crystal	symmetry	case	method	remark	result
RuCoSi	P4/nmm, No. 129	ε_biax = -3% in the (001) plane	r²SCAN	-	theoretical band gap 0.00 eV
ordered Ba3Mo0.5W0.5O6	R-3, No. 148	ε_biax = +1% in the (10-10) plane	HSE06	-	volume 18.5 Å³/atom
AgCuHgGeSe4	Ama2, No. 40	under uniaxial strain of +2.4% in the [100] direction	PBEsol	-	volume 24.5 Å³/atom
C4H14Br2CoN2O6	P21/c	-	r²SCAN	without LO-TO splitting	highest zone-center phonon frequency 3600 cm-1
ordered GeCdSe0.5Te1.5	P3m1, No. 156	-	rev-vdW-DF2	-	formation energy -0.06 eV/atom
Ag2NiAu9	C2/m, No. 12	-	WC	-	theoretical band gap 0.00 eV
ordered InP0.375Sb0.625	Cm, No. 8	ordered Cm structure with 46% unlike-atom pairs	r²SCAN	-	energy relative to the Cm order with 54% unlike pairs 15.66 meV/atom
fergusonite LuTaO4	C2/c, No. 15	ε_biax = -1% in the (100) plane	r²SCAN	-	hole mass (harmonic mean over directions) 1.899 m_e; energy relative to the unstrained cell 3.078 meV/atom; mean in-plane stress, positive in tension -3.645 GPa